Simulation summary

gamma-tellurium dioxide (P2_12_12_1, No. 19), under uniaxial strain of -2.4% in the [100] direction
functional: HSE06+BSE
refractive index at 589 nm with excitons: 2.431
experiment: unstrained TeO2 (paratellurite, P41212): refractive index = 2.41 (single crystal)

ZnAu2GeTe2Se2 (P1, No. 1)
functional: PET-MAD-S 1.6 (machine-learned potential)
formation energy: -0.22 eV/atom

Mg3Mn2FePt6 (Cmmm)
functional: HSE06 hybrid DFT
remark: not the ground state; doubtful: the run may have ended in a false, metastable or unconverged electronic or spin state
magnetic moment: 1.10 μB/atom

Zn2CuPd3 (P4/mmm, No. 123)
functional: OFR2
density of states within about 0.4 eV of the Fermi level: 0.281 states/eV per atom

CaSrRbO6I (R3, No. 146)
functional: SevenNet-l3i5 (machine-learned potential)
volume: 16.8 Å³/atom

NaO3 (P21), -1% uniaxial strain along [001]
functional: OFR2
density of states within about 0.2 eV of the Fermi level: 1.150 states/eV per atom

ZnCu2SiO4 (C2/m, No. 12)
functional: HSE06 hybrid DFT
lowest optical phonon at the zone centre (negative if imaginary): 113.3 cm⁻¹

Al5Ru (Pmmm, No. 47)
functional: PET-OMAD-S (machine-learned potential)
bulk modulus: 116 GPa